BaMn$_{2}$Bi$_{2}$ (#139) (under an applied pressure of 1 GPa) was studied in BEEF-vdW, where its net magnetic moment equals 0.0 μB/atom.

Fe2Co2NiPt3 (Fmmm) was studied in MVS, where its net magnetic moment equals 1.5 μB/atom.

antiperovskite Co$_{3}$InN was studied in r2SCAN, where its net magnetic moment equals 0.7 μB/atom.

Within HSE06, Sr2MnO4 (I4/mmm) (remark: not the ground state) is found to have a net magnetic moment of 0.4 μB/atom.

MnFeTe$_{2}$ (#115) was studied in N12-SX, where its net magnetic moment equals 1.2 μB/atom.

Within HISS, AgCu$_{2}$GaO$_{4}$ (#121) is found to have a net magnetic moment of 0.2 μB/atom.

Within r2SCAN+rVV10, Heusler FeCo$_{2}$In is found to have a net magnetic moment of 1.4 μB/atom.

Within HSE06, rhombohedral vanadium sesquioxide ((11$\bar{2}$0) in-plane biaxial strain of +2%) (remark: doubtful: it relaxed to a cell whose proportions differ from the given one's by over 8%) is found to have a net magnetic moment of 0.8 μB/atom.

Within HSE06, ZrAl$_{2}$Mn$_{3}$ (#123) is found to have a net magnetic moment of 1.9 μB/atom.

TaVPd10 (C2/m) (on the lattice of HfTaPd10) was studied in PBEsol, where its net magnetic moment equals 0.1 μB/atom.

Within AM05, NbCo$_{2}$ (#71) is found to have a net magnetic moment of 0.5 μB/atom.

Within r2SCAN+D3(BJ), NaRhF6 (#148) (under biaxial strain of -1.6% in the (0001) plane) is found to have a net magnetic moment of 0.2 μB/atom.

Within LDA, PtNi$_{2}$Co$_{3}$ (#123) is found to have a net magnetic moment of 1.1 μB/atom.

NaLi$_{2}$MoF$_{6}$ (#148) (+3% uniaxial strain parallel to [0001]) was studied in mBJ, where its net magnetic moment equals 0.3 μB/atom.

EuPtSn2Si (I4mm) was studied in LDA (VWN), where its net magnetic moment equals 1.4 μB/atom.

Within rVV10, CuFeSe2 (P-4m2) (remark: not the ground state) is found to have a net magnetic moment of 0.9 μB/atom.